Simulation summary

Si₄C (R3̄m), (112̄0)-oriented surface, t_film = 5.2 Å | HSE06 | calculated energy band gap 0.0 eV; vs lab value: Si0.8C0.2 (alloy, amorphous): band gap = 2.0 eV (film, plasma-deposited from SiH4 and C2H4)
gamma-indium monoselenide, Li_In (site 2 of 2), substituted fraction x = 1/14 | HSE06+D3(BJ) (remark: doubtful) | calculated gap between the highest occupied and lowest unoccupied levels 0.123 eV
lithium niobate-type zinc metagermanate, Rh_Ge, substituted fraction x = 1/8 | GGA-PBEsol | calculated width of the largest electronic gap close to EF 1.103 eV | calculated gap between the highest occupied and lowest unoccupied levels 0.000 eV
Ti4O5 (I4/m), In substituting for Ti, 1 in 16 | PET-OMat-S (machine-learned potential) | substitution energy E_sub 5.2 eV
CaMg₁₁Pd (C2/m), V_Ca×, supercell size: 52 atoms, reference: pure elements | GGA-PBEsol | E_form 2.2 eV
CsHg2InSe4 (I222), As substituting for Se, 1 in 16 | r²SCAN | substitution energy E_sub 1.7 eV
La₃MnAlS₇ (P6₃), Y_La, substituted fraction x = 1/6 | HSEsol (remark: not the ground state) | calculated width of the largest electronic gap close to EF 2.594 eV | calculated gap between the highest occupied and lowest unoccupied levels 2.594 eV | M_tot per cell 10 μ_B | maximum atom-resolved spin moment 4.480 μ_B
ZnCd2Hg4STe6 (Cm) | Stillinger-Weber (force field) | G_VRH 17.99 GPa | Hill-averaged Young's modulus 47.80 GPa | highest phonon frequency at q = 0 for the cell used in the calculation 342.0 cm^-1 | mixing energy relative to Cd₃Hg₄STe₆ and Zn₃Hg₄STe₆ in the Cm structure -2.270 meV/atom | Voigt-Reuss-Hill Poisson ratio ν_VRH 0.329 | polycrystalline longitudinal sound velocity 3.150 km/s
CaAg₂Zn₉ (C2/m) | vdW-DF3-opt2 | density of states N(E) averaged over approximately EF ± 0.4 eV 0.228 states/eV per atom
Rb₂RuCl₄Br₂ (I4/mmm), (100)-oriented surface, t_film = 3.6 Å | r²SCAN+SOC | E_vac − E_VBM 6.0 eV
Ca₄MgAg₃ (P4/mmm) | AM05 | density of states N(E) averaged over approximately EF ± 0.4 eV 0.738 states/eV per atom
rhombohedral bismuth (R3̄m) | SCAN+rVV10 (remark: doubtful) | density of states N(E) averaged over approximately EF ± 0.4 eV 0.184 states/eV per atom
omega-titanium | HISS | density of states N(E) averaged over approximately EF ± 0.4 eV 0.540 states/eV per atom
Sc₃SnO (Pm3̄m), V_O×, supercell size: 35 atoms, reference: pure elements | r²SCAN | E_form 5.9 eV
Ba₂Zn₂SiSn (P6̄m2), (112̄0)-oriented surface, t_film = 4.5 Å | LDA (remark: doubtful: it includes the strain energy of another functional's geometry) | surface energy σ 0.9 J/m^2
Zr₂TiN₂ (C2/m), (010)-oriented surface, t_film = 6.9 Å | HISS | calculated energy band gap 0.0 eV
CsLuTe₂ (R3̄m), (112̄0)-oriented surface, t_film = 6.6 Å | HSE06 | calculated energy band gap 1.9 eV
Ca₂AlF₈ (C2/m), (100)-oriented surface, t_film = 8.8 Å | WC | work function φ 7.6 eV
Ag₃AsSe₄ (Pmn2₁), (100)-oriented surface, t_film = 11.9 Å | LDA | calculated Eg^dir 0.466 eV
In2Ga2AlAs5 (I-4m2), Mg substituting for In, 1 in 6 | r²SCAN+rVV10 | substitution energy E_sub 0.2 eV
Ge₂SSe (Pmc2₁) | rev-vdW-DF2 | directionally averaged hole effective mass (harmonic mean) 0.428 m_0
BaCa₂Mg (P4/mmm) | PBEsol+D3 (remark: doubtful: it includes the strain energy of another functional's geometry) | formation energy per atom 0.0 eV atom⁻¹
Be₂Zn₃SSe₄ (I4̄m2), (100)-oriented surface, t_film = 7.6 Å | HSE06 | electron affinity (EA) 3.0 eV
AuInBi (P6₃mc), (112̄0)-oriented surface, t_film = 9.0 Å | r²SCAN+SOC | density of states N(E) averaged over approximately EF ± 0.2 eV 0.317 states/eV per atom